DFT results

Task: estimate the GGA-PBEsol result for the (100) surface of ThBi2 (P4/nmm) (6.8 Å film).
Answer: surface energy σ 1.0 J/m²

Task: estimate the WC result for a Pt1 Sn4(001) slab (Ccce) (6.5 Å slab) (remark: doubtful: it includes the strain energy of another functional's geometry).
Answer: surface energy σ 0.8 J/m²

Q: What does GGA-PBEsol give for Al3 Ga1 In2 P6 (Cm)?
A: The density is 3.575 g/cc, the ⟨dNN⟩ is 2.385 angstrom, the a-axis lattice constant is 6.857 angstrom, the b is 11.88 angstrom, the cell parameter along the c axis is 6.847 angstrom and the ∠(a, c) of the conventional cell is 109.5 deg.

Task: estimate the GGA-PBE result for a Ga1 Se1(10-10) slab (P63/mmc) (13.0 Å slab).
Answer: ⟨dNN⟩ 2.718 angstrom, distance between the top and bottom atomic planes of the slab 12.01 angstrom and shortest interatomic distance 2.660 angstrom

Q: What does r2SCAN+rVV10 give for a 2D sheet of alpha-TiCl3 (1 monolayer)?
A: The E_vac − E_VBM is 5.6 eV.

Task: estimate the GGA-PBE result for neutral V_{Hf} in C1 Hf1 N1 Nb1 (R3m) (28-atom simulation cell, with respect to the elemental phases).
Answer: E_form 3.8 eV

Task: estimate the GGA-PBE result for Cu3 Mn1 Ni4 (I4/mmm).
Answer: max. atomic spin moment ms 3.329 μB

Task: estimate the r²SCAN result for Al_{Si} in Ge1 Mg2 O6 Si1 (R3) (substitution level 1/4) (remark: doubtful: the cells may be in different spin or electronic states, so their differences needn't come from the stated change).
Answer: M_tot per cell 0.000 μB and max. atomic spin moment ms 0.000 μB

Q: What does SevenNet-0 (machine-learned potential) give for HfTiNb2O8 (C222)?
A: The highest zone-center phonon frequency of the computed cell is 611.1 1/cm and the mixing energy relative to HfTi3O8 and HfNb3O8 in the C222 structure is -4.388 meV per atom.

Q: What does LDA give for Co3Cu2 (P-3m1) (remark: doubtful: it includes the strain energy of another functional's geometry)?
A: The formation energy is 0.0 eV per atom.

Task: estimate the SevenNet-0 (machine-learned potential) result for neutral Sb_{In} in zinc-blende InSb (in the indium-rich limit, using a cell of 32 atoms).
Answer: E_form 0.8 eV

Q: What does LDA give for a sheet of GeSb2Te4 (R3m) (1 layer)?
A: The energy of cleavage is 0.3 J/m².